Calculations on yttrium scandium aluminum nitride (YSc$_{2}$AlN$_{4}$) (P1) with LAK yield a calculated band gap E$_{g}$ of 1.16 eV.